Simulation summary

r2SCAN predicts that the aluminum–boron complex (Al_{Si}–B_{Si}) in 3C-silicon carbide has a lowest energy found relative to the nearest-neighbour configuration for defects 4.36 Å apart in charge state -2 of -0.16 eV.

r2SCAN predicts that the boron–vacancy complex (B_{Ga}–V_{N}) in wurtzite gallium nitride has a lowest energy found relative to the nearest-neighbour configuration for defects 3.23 Å apart in charge state +3 of 1.63 eV, a lowest energy found relative to the nearest-neighbour configuration for defects 3.73 Å apart in charge state +3 of 1.42 eV, a lowest energy found relative to the nearest-neighbour configuration for defects 3.74 Å apart in charge state +3 of 1.38 eV and a lowest energy found relative to the nearest-neighbour configuration for defects 4.54 Å apart in charge state +3 of 1.39 eV.